Compound & Symmetry & Theory & Remark & Energy of mixing ΔE_mix (reference states: Cs₂Tl₂Cl₃F₃ and Cs₂Ga₂Cl₃F₃, both in space group R3m) [meV/atom] \\
\hline
GaTlCs₂Cl₃F₃ & R3m & PBE+D3(BJ) & doubtful: it includes the strain energy of another functional's geometry & 139.9 \\